Calculated properties

We ran r²SCAN+rVV10 on the band of the bend of SiH bonded to two Cl and Ge (the higher in wavenumber of 2 such; one mode per cell) at the reacting site after the step SiH2Cl2(g) → SiHCl2* + H* (at neighbouring atoms of two dimers in one row (bare Ge and bare Ge)) on bare silicon (001) surface with a 2×1 reconstruction (simulation cell of 2.4 nm²) (remark: not checked against measurements; this method's intensities are noisy on Si and Ge, and weak ones by twofold or more; the product may have lower forms) and found that its infrared band strength per cell for out-of-plane polarisation is 11 km/mol.
When the band of the rock of CH3 bonded to C (mixed with the C-C stretch of CH3 bonded to C; the higher in wavenumber of 2 such; 2 modes per cell) at the reacting site after the step O-H* + O-Hf(NEtMe)3* → (O)2Hf(NEtMe)2* + HNEtMe (earlier: Hf(NEtMe)4 binds at O-H and loses NEtMe as HNEtMe) on amorphous SiO2 surface model (OH coverage = 4.1 nm⁻²) (simulation cell of 1.5 nm²) is calculated with r²SCAN+rVV10 (remark: not checked against measurements; one small patch, and a learned potential made the glass; the product may have lower forms), the infrared band strength per cell for out-of-plane polarisation is 4.7 km/mol.
We ran r²SCAN+rVV10 on the band of the C-H stretch of CH3 bonded to N (the lower in wavenumber of 2 such; 2 modes per cell) at the reacting site after the step N-H* + SiMe3(NMe2) → N-SiMe2(NMe2)* + CH4 on β-Si3N4(0001) (NH2: 6.0 nm⁻², NH: 6.0 nm⁻²) (simulation cell of 1.5 nm²) (remark: not checked against measurements; the product may have lower forms) and found that its infrared band strength per cell for out-of-plane polarisation is 120 km/mol.